Simulation summary

Compound & Case & Theory & Remark & Length of the new Cl-Si bond in the product [Å] \\
\hline
otherwise clean Si(001)-2×1 & reaction SiCl2* → SiCl* + Cl* (decomposition of an adsorbed fragment; the group's Cl moves to a surface Si atom that is two bonds from its site) bridging the two atoms of one dimer (Si and Si), 2.36 nm² cell & r2SCAN+rVV10 & a state with two lone dangling bonds may have a lower, spin-polarized form & 2.08 \\
amorphous SiO2 film surface carrying 4.1 fluorine atoms per nm² & ligand transfer F* + HCl → Cl* + HF, which hands Cl to a top Si atom (originally bonded to 3 O and 1 F), 1.45 nm^2 surface supercell & r2SCAN+rVV10 & one patch of a glass that a learned potential made & 2.01 \\